DFT results

r²SCAN+DMFT at 600 K, paramagnetic run on BaV2S5 [Pmmn], double counting: following, bands: r2scan, kelvin: 600 finished: DMFT band gap in the paramagnetic phase = 0.0 eV, largest long-lived local moment of the paramagnet along a single axis from dynamical mean-field theory = 0.85 μB, maximum root-mean-square z component of the instantaneous local moment in DMFT = 1.81 μB
r2SCAN run on half-Heusler MnNiAs finished: ρ = 7.10 g/cc, cohesive energy = 4.00 eV/atom, D(E_F) = 0.29 per eV per atom
HSE06 run on monoclinic Sr2MnRuO6 [P2/c, monoclinic] finished: formation enthalpy = -2.06 eV/atom
r2SCAN run on rhombohedral CaAl2Se4 [R-3m, rhombohedral] finished: shear modulus G = 15 GPa, Young's modulus = 37 GPa